With DFT-HSE06, we obtain for Na3VOS3 (space group Cmc2_1, #36) a computed band gap of 2.92 eV. With DFT-HSE06, we obtain for Ra2ZrSi2O8 (space group P-3, #147) a computed band gap of 5.53 eV.